Computed values

Va_Cr[0] (site 3 of 3) in Cr₅S₈ in C2/m, monoclinic (26-atom cell) was studied in vdW-DF-C09 (remark: not the ground state), where its N(E) within ~0.4 eV of EF equals 0.518 states/eV per atom, its spin polarization near the Fermi level equals 37.55 %, its net μ_spin per cell equals 18.67 Bohr magnetons and its maximum local spin moment equals 2.398 Bohr magnetons.